First-principles data

r²SCAN+U predicts that orthorhombic La2CoO4 (space group Cmce) has a mean Bader atomic volume of lanthanum of 18.3 Å³, a mean Bader atomic volume of cobalt of 8.5 Å³ and a mean Bader atomic volume of oxygen of 13.1 Å³.

HSE06 predicts that Ac2ScInO6 (space group P21/c) has a calculated electronic band gap of 5.47 eV.